DFT results

crystal & system & functional & result \\
\hline
polar orthorhombic (Pca21) ZrO2 & (011) film at +1% biaxial strain & r²SCAN+rVV10 & mean Bader charge of Zr 2.69 e; mean Bader charge of O -1.35 e \\
Zr-doped t-HfO2 (P42/nmc) at 75% of cation sites, with dopants filling successive neighbouring cation planes perpendicular to the polar-phase c axis & fully relaxed Zr24Hf8O64 supercell & r²SCAN+rVV10 & mean Bader charge of Zr 2.70 e; mean Bader charge of Hf 2.74 e; mean Bader charge of O -1.35 e \\